Simulation summary

According to PBEsol, the (11-20) surface plane of trigonal TiV3C2P2 (P3m1, trigonal) (t_film = 4.6 Å) has a work function Φ of 4.3 eV.
According to r2SCAN+rVV10, the (100) surface plane of tetragonal ZrNi2Cu (I4/mmm, tetragonal) (t_film = 7.6 Å) has a work function Φ of 4.1 eV.
At the r2SCAN level, the (001) surface plane of cubic AmP (Fm-3m, cubic) (t_film = 8.4 Å) shows a work function Φ of 3.8 eV.
At the PBEsol level, a thin film exposing the (0001) face of VSn2 (approximately 7 Å thick) shows a work function Φ of 4.3 eV.
According to HSE06, the (10-10) surface of Sc2PdGa3 (P63/mmc) (13.7 Å film) has a work function Φ of 3.5 eV.
According to HSE06+D3(BJ), an atomically thin sheet of rhombohedral ordered NiTe0.5Se1.5 (R-3m, rhombohedral) (2-layer slab) has a work function Φ of 4.8 eV.
According to r2SCAN, the (110) surface plane of tetragonal TiTa4Mo5 (P4/mmm, tetragonal) (t_film = 6.8 Å) has a work function Φ of 4.7 eV.
At the PBEsol level, a thin film exposing the (100) face of Ti2ZnAl3 (around 8 Å in thickness, indices relative to the ordered structure's axes, outermost Al exchanged for Sn) shows a work function Φ of 4.5 eV.
According to HISS, the (101) surface plane of tetragonal La2Rh2Pd (P4/mbm, tetragonal) (t_film = 12.0 Å) has a work function Φ of 2.7 eV.
According to optB88-vdW, a thin film exposing the (110) face of Sr2Ni3 (approximately 9 Å thick) has a work function Φ of 2.9 eV.
According to HSE06, the (11-20) surface of Hf3ZrCN2 (R3m) (4.8 Å film) has a work function Φ of 3.3 eV.
According to r2SCAN+D3(BJ), an atomically thin sheet of monoclinic TaWO4 (Cm, monoclinic) (2-layer slab) has a work function Φ of 7.3 eV.
At the r2SCAN level, the (100) surface of YRh2Ga2 (P4/nmm) (6.3 Å film) shows a work function Φ of 4.2 eV.
At the HSE06 level, the (001) surface plane of orthorhombic Ta5Ru6Ni (Immm, orthorhombic) (t_film = 12.8 Å) shows a work function Φ of 4.8 eV.
According to r2SCAN, the (101) surface plane of tetragonal MgSc3Ni2 (P4/mmm, tetragonal) (t_film = 9.1 Å) has a work function Φ of 3.6 eV.
According to TM, an atomically thin sheet of monoclinic Zr2TaS6 (C2/m, monoclinic) (1L) (remark: doubtful) has a work function Φ of 5.3 eV.
According to HSE06, the (10-10) surface plane of trigonal MnIr3Al2 (P-3m1, trigonal) (t_film = 7.3 Å) (remark: doubtful) has a work function Φ of 4.7 eV.
According to r2SCAN, the (010) surface plane of monoclinic Y2CuAl3 (Cm, monoclinic) (t_film = 11.1 Å) has a work function Φ of 3.8 eV.
According to PBEsol, a thin film exposing the (100) face of EuTiO3Cl (approximately 9 Å thick) has a work function Φ of 5.5 eV.
According to HISS, the (110) surface of Ta2WMn (Fm-3m) (11.1 Å film) (remark: doubtful) has a work function Φ of 4.8 eV.
At the r2SCAN level, the (100) surface plane of tetragonal CaCu2Al2 (I4/mmm, tetragonal) (t_film = 6.2 Å) shows a work function Φ of 3.7 eV.
At the PBEsol level, the (10-10) surface of RhIn2 (P-62m) (12.8 Å film) shows a work function Φ of 4.3 eV.
According to HSE06, the (010) surface plane of monoclinic FePd2Ni6 (C2/m, monoclinic) (t_film = 5.3 Å) has a work function Φ of 4.3 eV.
According to PBEsol, the (010) surface of Ag5Cu4 (Fmmm) (8.1 Å film) has a work function Φ of 4.5 eV.